DFT results

Crystal	Case	Method	Remark	log₁₀[k(100 °C)/s⁻¹] for the barrier-crossing step	log₁₀[k(200 °C)/s⁻¹] for the barrier-crossing step	log₁₀[k(300 °C)/s⁻¹] for the barrier-crossing step	log₁₀[k(400 °C)/s⁻¹] for the barrier-crossing step
a-SiO2 surface with an areal OH density of 4.1 × 10¹⁴ cm⁻²	reaction O-H* + O-InEt2* → (O)2InEt* + C2H6 (later ligand exchange; following O-H* + InEt3 → O-InEt2* + C2H6; the grafted In is bonded to one O and one OH of the surface), computational cell spanning 1.45 nm^2	transition-state theory on r2SCAN+rVV10	this method missed its lab check on barriers; one patch of a glass that a learned potential made	-2.6	0.8	2.9	4.5